First-principles data

compound & system & theory & remark & result \\
\hline
rock-salt NiO(100) on a SnSe(010) (Cmcm) substrate & - & r²SCAN+rVV10 & - & work of separation 1.00 J/m2; minimum distance across the interface d$_{min}$ 2.67 angstrom; interfacial dipole shift 0.58 eV \\
Ag(001) on MoSi2(001) (molybdenum disilicide structure) & - & r²SCAN+rVV10 & - & work of separation 2.24 J/m2; adhesion energy W$_{ad}$ (capped at twice the metal's surface energy) 2.24 J/m2; equilibrium wetting angle θ$_{eq}$ 43 °; equilibrium interfacial distance d$_{0}$ 1.98 angstrom \\
cubic Ir(110) on a tetragonal SnO$_{2}$(100) substrate & - & r²SCAN+rVV10 with HSE06 band edges & this method failed a lab check: a barrier's change between two metals on one substrate & E$_{c}$ − E$_{F}$ at the interface 0.36 eV; E$_{F}$ − E$_{v}$ at the interface 2.50 eV \\
fluorite CaF$_{2}$(111)/trigonal CaSb$_{2}$O$_{6}$(11$\bar{2}$0) interface & - & r²SCAN+rVV10 with HSE06 band edges & - & valence band discontinuity ΔE$_{v}$ (positive if higher in CaF$_{2}$) -1.97 eV; conduction band discontinuity ΔE$_{c}$ (positive if higher in CaF$_{2}$) 2.72 eV \\
CdTe(110) covered by PtGe$_{2}$ & - & r²SCAN with HSE06 band edges & this method failed a lab check: a barrier's change between two contacts on one III–V crystal; this method failed a lab check: a barrier's change between two nitrides or other such compounds on Si or Ge & E$_{c}$ − E$_{F}$ at the interface 0.30 eV; E$_{F}$ − E$_{v}$ at the interface 0.95 eV \\
Fddd TiGe2(001) on P6422 TaSi2(0001) & - & r²SCAN+rVV10 & - & work of separation 4.33 J/m2; minimum distance across the interface d$_{min}$ 2.57 angstrom; interfacial contact potential -0.20 eV \\
B_Si substitutional impurity at the PtSi(110)∥Si(111) interface & sheet concentration of 1.3×10¹⁴ atoms/cm² & r2SCAN meta-GGA & an idealized interface; this method failed its lab check & solute segregation energy ΔE$_{seg}$ referenced to a bulk-like site in Si -0.81 eV; E$_{seg}$ (relative to bulk PtSi) -1.11 eV; partition energy in PtSi relative to Si 0.30 eV; change in n-type Schottky barrier height (doped − undoped) 0.33 eV \\
Cu(110)–1L-ZrSe$_{3}$ interface & - & r²SCAN+rVV10 with HSE06 band edges & the sheet didn't stay whole; this method failed a lab check: a barrier's change between two contacts, against spectra & E$_{c}$ − E$_{F}$ at the interface 0.23 eV; E$_{F}$ − E$_{v}$ at the interface 0.994 eV \\
P63/mmc BN(0001) on Fm-3m CaF2(111) & - & r²SCAN+rVV10 & - & work of separation 0.28 J/m2; minimum distance across the interface d$_{min}$ 2.93 angstrom; interfacial dipole shift -0.25 eV \\
MoB(112)/Li(110) interface & - & r²SCAN+rVV10 & - & work of separation 2.33 J/m2; adhesion energy W$_{ad}$ (capped at twice the metal's surface energy) 1.10 J/m2; equilibrium wetting angle θ$_{eq}$ 0 °; equilibrium interfacial distance d$_{0}$ 1.80 angstrom \\
P21/c TlAsS2(001) on F-43m CdS(100) & - & r²SCAN+rVV10 & - & work of separation 0.47 J/m2; minimum distance across the interface d$_{min}$ 2.59 angstrom; interfacial dipole shift -0.73 eV \\
Si(111) covered by HfSi$_{2}$, with C segregated at the interface & - & r²SCAN with HSE06 band edges & this method failed its lab check & E$_{c}$ − E$_{F}$ at the interface 0.42 eV; E$_{F}$ − E$_{v}$ at the interface 0.70 eV \\
tetragonal InGaSb$_{2}$(100) [zincblende (110)]/γ-AgI(110) interface & - & r²SCAN+rVV10 & not checked against measurements & valence band discontinuity ΔE$_{v}$ (positive if higher in InGaSb$_{2}$) 0.87 eV; conduction band discontinuity ΔE$_{c}$ (positive if higher in InGaSb$_{2}$) -0.83 eV \\
rhombohedral RbSmS$_{2}$(0001)/monoclinic HfSe$_{3}$(001) interface & - & r²SCAN+rVV10 with HSE06 band edges & 4f levels left out & valence band discontinuity ΔE$_{v}$ (positive if higher in RbSmS$_{2}$) 0.10 eV; conduction band discontinuity ΔE$_{c}$ (positive if higher in RbSmS$_{2}$) 2.36 eV \\
hexagonal Zn(0001) on a rhombohedral KNdS$_{2}$(10$\bar{1}$4) substrate & - & r²SCAN+rVV10 with HSE06 band edges & this method failed a lab check: a barrier's change between two metals on one substrate; 4f levels left out & E$_{c}$ − E$_{F}$ at the interface 0.80 eV; E$_{F}$ − E$_{v}$ at the interface 2.27 eV \\
F interstitial at the NiSi(212)/Si(001) interface & sheet concentration of 1.69×10¹⁴ atoms/cm² & HSE06 hybrid DFT & another sort of site lies lower; the contact is strongly strained; a lone dopant may differ; an idealized interface; the same calculation in r2SCAN failed its lab check & E(interstitial in Si interior) − E(main interface site) 1.62 eV; interfacial interstitial energy relative to the main interface site 0.00 eV; energy difference, bulk interstitial in NiSi minus principal interface site 3.29 eV \\
BaSO$_{4}$(001)/Bi(0001) interface & - & r²SCAN+rVV10 & - & equilibrium interfacial distance d$_{0}$ 2.65 angstrom \\
orthorhombic YGe(010) on a hexagonal ZnS(10$\bar{1}$0) [4H polytype] substrate & - & r²SCAN+rVV10 & - & minimum distance across the interface d$_{min}$ 2.63 angstrom; interfacial dipole shift -1.85 eV \\
NaF(001)/NiAl(110) interface & - & r²SCAN+rVV10 & this method failed a lab check: a work of adhesion's change between two substrates & work of separation 0.42 J/m2; adhesion energy W$_{ad}$ (capped at twice the metal's surface energy) 0.42 J/m2; equilibrium wetting angle θ$_{eq}$ 142 ° \\
4H-SiC(000$\bar{1}$) covered by Ca & - & r2SCAN meta-GGA & - & interfacial energy 1.16 J/m2 \\
BP(110) covered by Os & - & r²SCAN with HSE06 band edges & this method failed a lab check: a barrier's change between two contacts on one III–V crystal; this method failed a lab check: a barrier's change between two nitrides or other such compounds on Si or Ge & E$_{c}$ − E$_{F}$ at the interface 1.18 eV; E$_{F}$ − E$_{v}$ at the interface 0.77 eV \\
largely disordered HfPb on amorphous Al2O3 with 7 O/nm² between them & - & r2SCAN meta-GGA & a learned potential made the glass; this method failed its lab check & Φ$_{m}$,eff 4.218 eV \\
HfSe$_{2}$/Mo$_{0.5}$W$_{0.5}$Te$_{2}$ heterobilayer & - & HSE06 with r²SCAN's spin-orbit shift & - & theoretical bandgap of Mo$_{0.5}$W$_{0.5}$Te$_{2}$ 1.286 eV; theoretical bandgap of HfSe$_{2}$ 1.132 eV \\
Sn-terminated SrSnO$_{3}$(010)/In(101) interface & - & r²SCAN+rVV10 & - & equilibrium interfacial distance d$_{0}$ 1.89 angstrom \\
chalcopyrite CuBS$_{2}$(110)/tetragonal Na$_{2}$HgO$_{2}$(110) interface & - & r²SCAN+rVV10 with HSE06 band edges & - & valence band discontinuity ΔE$_{v}$ (positive if higher in CuBS$_{2}$) 1.40 eV; conduction band discontinuity ΔE$_{c}$ (positive if higher in CuBS$_{2}$) 1.34 eV \\
Heusler Co$_{2}$FeGa(110) on a tetragonal MgSiAs$_{2}$(101) substrate & - & r²SCAN+rVV10 with HSE06 band edges & this method failed a lab check: a barrier's change between two metals on one substrate & E$_{c}$ − E$_{F}$ at the interface 1.09 eV; E$_{F}$ − E$_{v}$ at the interface 0.67 eV \\
tetragonal InGaSb$_{2}$(112) [zincblende (110)]/cubic InAs(110) interface, fit 2 & - & r²SCAN+rVV10 with HSE06 band edges & not checked against measurements & valence band discontinuity ΔE$_{v}$ (positive if higher in InGaSb$_{2}$) 0.66 eV; conduction band discontinuity ΔE$_{c}$ (positive if higher in InGaSb$_{2}$) 0.49 eV \\
Al$_{0.75}$Ga$_{0.25}$P$_{0.8125}$Sb$_{0.1875}$/Si$_{0.0625}$Ge$_{0.9375}$, strained to GaAs (110) & - & HSE06 + spin-orbit coupling & this method failed a lab check: barrier for electrons & conduction band discontinuity ΔE$_{c}$ (positive if higher in Si$_{0.0625}$Ge$_{0.9375}$) 0.054 eV \\
R-3m PdCoO2(01-15) on P63/mcm Hf5Al3N(0001) & - & r²SCAN+rVV10 & - & work of separation 5.07 J/m2; minimum distance across the interface d$_{min}$ 1.98 angstrom; interfacial contact potential 0.96 eV \\
tetragonal Ga$_{2}$Te$_{5}$(101)/cubic Ar(111) interface & - & r²SCAN+rVV10 with HSE06 band edges & - & valence band discontinuity ΔE$_{v}$ (positive if higher in Ga$_{2}$Te$_{5}$) 5.60 eV; conduction band discontinuity ΔE$_{c}$ (positive if higher in Ga$_{2}$Te$_{5}$) -3.31 eV \\
P63/mmc MoSe2(0001) on Cm AlGa3N4(010) [wurtzite (11-20)] & - & r²SCAN+rVV10 & - & work of separation 0.39 J/m2; minimum distance across the interface d$_{min}$ 3.04 angstrom; interfacial dipole shift -0.36 eV \\
Fd-3m CoCr2O4(110) on Cmcm Sr2Ta2O7(010) & - & r²SCAN+rVV10 with HSE06 band edges & - & valence band discontinuity ΔE$_{v}$ (positive if higher in CoCr$_{2}$O$_{4}$) 2.24 eV; conduction band discontinuity ΔE$_{c}$ (positive if higher in CoCr$_{2}$O$_{4}$) 1.73 eV \\